{"compound": "free film of brookite (Pbca) TiO2", "system": "with water at a chemical potential of -1.0 eV from a free molecule's energy at 0 K, from bulk and surface energies alone", "method": "r2SCAN on r2SCAN+rVV10 geometries", "remark": "the same calculation in r2SCAN+rVV10 missed its lab check; probably wrong, as the bulk phases come out in the wrong order", "thickness above which it is more stable than the rutile (P42/mnm) phase (at that phase's density) [nm]": 4.1}